Simulation summary

LuY5Cu6Ge6 [R3, #146], without spin polarization / r²SCAN+rVV10 / bulk modulus B: 91 GPa
ZnMoS4 [I-4] / r2SCAN / formation energy from the elements: -0.53 eV per atom
Ti5Ga3O [P63/mcm] / r2SCAN / shear modulus μ: 96 GPa / Young's modulus of elasticity: 236 GPa
Mg4Fe4Co2AlGe6 [Cmm2, #35] / r2SCAN / bulk modulus B: 83 GPa
CsNdCdTe3 [Cmcm], (010) surface / r²SCAN+rVV10 / surface energy: 0.27 J/m^2
Zn4As2Se [P-4] / r²SCAN+rVV10 / calculated minimum vertical gap between the valence and conduction bands: 0.90 eV
Nb2CoC2 [I4/mmm] / r2SCAN / crystal density: 7.75 g/cm^3 / atomization energy per atom: 7.06 eV per atom / DOS(EF): 0.272 per eV per atom
Bi3O2SeSCl [I4mm, #107] / HSE06 / calculated minimum vertical gap between the valence and conduction bands: 1.32 eV
Y2V2Ge2C [I4/mmm] / PBEsol / average volume per atom: 16.8 Å3/atom
CdMn3S4 [P-43m] / HSE06 / calculated minimum vertical gap between the valence and conduction bands: 3.18 eV
Fe5Si2B [I4/mcm] / r2SCAN / formation energy from the elements: -0.22 eV per atom
AuNbSe4 [P21/c, #14] / r²SCAN+rVV10 / average volume per atom: 22.5 Å3/atom
HfV4O6 [Pnma, #62] / r²SCAN+U / maximum atomic magnetic moment μ_max: 2.12 μB / saturation magnetisation μ_0M_s: 0.00 T / magnetic energy difference ΔE = E_other − EFM (lowest-energy other order): -345 meV per magnetic atom
Cu9Ta10F60 [P-1] / r²SCAN+U / average volume per atom: 14.2 Å3/atom
SrScAlTiO6 [P21] / r2SCAN / formation energy from the elements: -3.43 eV per atom
HgAs2S4 [P1, #1] / the RPA on a reaction (on r²SCAN's orbitals) / energy released by reactive uptake of O2 in the random-phase approximation: 4.04 eV per molecule
NiZrN2 [R-3m] / r2SCAN / average volume per atom: 10.6 Å3/atom
Na9Li4Fe3Zr3Ti5O27 [P3, #143] / r2SCAN / bulk modulus B: 105 GPa
Ni3Fe6TeO15 [R3, #146] / r²SCAN+U / shear modulus μ: 87 GPa / Young's modulus of elasticity: 229 GPa
Ta3V [Pm, #6] / r2SCAN / crystal density: 14.38 g/cm^3 / E_compound − E_competing phases: 30 meV per atom / atomization energy per atom: 7.16 eV per atom / DOS(EF): 0.76 per eV per atom
Ti3Fe4Ge6 [P21/m, #11] / PBEsol / maximum atomic magnetic moment μ_max: 1.77 μB / saturation magnetisation μ_0M_s: 0.00 T / magnitude of the spin polarization at the Fermi level: 0.00 % / magnetic energy difference ΔE = E_other − EFM (lowest-energy other order): -9 meV per magnetic atom
FeCoNi2Al2 [P-3m1] / r2SCAN / bulk modulus B: 174 GPa
CuTaF6 [I4/m, #87] / the RPA on formation and cohesion (on r²SCAN's orbitals) / RPA cohesive energy: 4.70 eV per atom / RPA energy of formation ΔEf: -2.74 eV per atom
Mn2NiGa [Fm-3m, #225] / r2SCAN / crystal density: 7.38 g/cm^3 / atomization energy per atom: 3.73 eV per atom / DOS(EF): 0.507 per eV per atom